Calculations on N4 Ta1 Zr4 [I4/m, #87] with DFT (LDA) yield a DOS within ~0.4 eV of EF of 0.337 states/eV per atom.
Calculations on a neutral Pd vacancy (next to 8 Pd and 4 Ta) in TaPd6Bi [P4/mmm] (32-atom cell) with DFT-PBEsol yield a DOS within ~0.4 eV of EF of 0.554 states/eV per atom.
Calculations on Ti3NbCo8 [Cm] with DFT-PBEsol (remark: doubtful: it relaxed to a cell whose proportions differ from the given one's by over 8%) yield a DOS within ~0.4 eV of EF of 1.414 states/eV per atom.
Calculations on a gold-on-platinum substitution (next to 2 Fe, 7 Pd and 3 Pt) in Fe2 Pd5 Pt5 [C2/m, #12] (1 in 15) with r²SCAN+rVV10 yield a DOS within ~0.4 eV of EF of 0.767 states/eV per atom, a spin polarization near EF of -19.27 %, a total spin magnetic moment of the cell of 30.15 μB and a largest local spin magnetic moment μ_spin of 3.568 μB.
With vdW-DF-cx, we obtain for a neutral vanadium-on-tungsten antisite in S8 Sn1 V1 W2 [Imm2, #44] (24-atom cell) a DOS within ~0.4 eV of EF of 0.369 states/eV per atom, a spin polarization near EF of 17.17 %, a total spin magnetic moment of the cell of 2.123 μB and a largest local spin magnetic moment μ_spin of 1.085 μB.
With HSE06+D3(BJ), we obtain for a sulfur-on-selenium substitution (site 2 of 4) in Pt3 Se8 Ta1 [P-3m1, #164] (1 in 24) a DOS within ~0.4 eV of EF of 0.158 states/eV per atom.
Calculations on a neutral aluminum-on-iridium antisite (11-fold site) in Al4 Ir3 [R-3m, #166] (28-atom cell) with rev-vdW-DF2 yield a DOS within ~0.4 eV of EF of 0.290 states/eV per atom.
Calculations on a neutral zinc-on-strontium antisite in Ga1 In1 Sr1 Zn2 [I4mm, #107] (25-atom cell) with DFT-r2SCAN yield a DOS within ~0.4 eV of EF of 0.339 states/eV per atom.